Mg₃GeZn₂O₆ (P3m1, no. 156)
functional: GGA-PBEsol
E_form: -1.91 eV per atom

ZnBi₂Te₄, sheet
functional: DFT-LDA
E_vac − E_VBM: 5.08 eV

SbB₅N₆ (P6̄m2, no. 187)
functional: DFT-LDA
remark: doubtful: it includes the strain energy of another functional's geometry
E_form: 0.44 eV per atom

HoNi₂GeC (Cmcm, no. 63)
functional: GGA-PBE
lattice parameter along the a axis: 3.699 angstrom
lattice parameter b: 11.04 angstrom
lattice constant c: 6.787 angstrom

Nb₂MoReS₈ (Pmm2, no. 25), -0.8% [100] uniaxial strain
functional: GFN1-xTB (tight binding)
DOS near EF (about ±0.4 eV): 0.353 states/eV per atom
E_strain: 0.376 meV per atom
σ_uniaxial (tensile > 0): -1.071 GPa

ordered Hf₀.₇₅Ti₀.₂₅N (Cmmm, no. 65), biaxial ε∥ = -2%, (100) plane
functional: GGA-PBE
volume per atom: 10.9 Å³/atom

YSc₆N₇ (R3̄m, no. 166), biaxial ε∥ = -1.5%, (0001) plane
functional: PET-OMat-S (machine-learned potential)
E_strain: 7.608 meV per atom
mean in-plane normal stress in the tension-positive convention: -6.936 GPa

TiO2 (P3221), +0.8% uniaxial strain along [1-100]
functional: GGA-PBEsol
E_strain: 0.149 meV per atom
σ_uniaxial (tensile > 0): 0.393 GPa

MgZr₂O₅ (Cmcm, no. 63)
functional: HSE06@PBE
calculated Eg: 6.42 eV

Mn2CoNi (P4/mmm)
functional: MACE-MPA-0 (machine-learned potential)
remark: without LO-TO splitting
highest phonon wavenumber at q = 0 (without LO–TO splitting): 264 cm⁻¹

Pb₃ZrHfSnO₉ (Pm, no. 6), +0.5% [100] uniaxial strain
functional: GGA-PBEsol
lattice parameter along the a axis: 5.942 angstrom
lattice parameter b: 4.106 angstrom
lattice constant c: 9.188 angstrom
calculated density: 9.030 g/cc
mean NN distance: 2.100 angstrom
shortest Hf nearest-neighbour distance: 1.989 angstrom

ZrSSe, sheet, on the lattice of TiSSe
functional: HSEsol
remark: doubtful: this k-mesh is coarse for a metal
work function: 5.47 eV

GaAlO₃ (R32, no. 155), R32 ordered phase, 29% dissimilar pairs
functional: GGA-PBEsol
E_form: -2.54 eV per atom

NbTi₃O₈ (P2/m, no. 10)
functional: GFN1-xTB (tight binding)
volume per atom: 9.5 Å³/atom

BaSrHfTiO₆ (Pmm2, no. 25), biaxial ε∥ = -3%, (001) plane
functional: DFT-LDA
longest Hf bond length in the first coordination shell: 2.158 angstrom
ε⊥ (normal to the (001) plane): 2.980 %

Sr₂HfTiO₆ (P4/mmm, no. 123), pressurized to 6 GPa
functional: GGA-PBEsol
volume per atom: 12.4 Å³/atom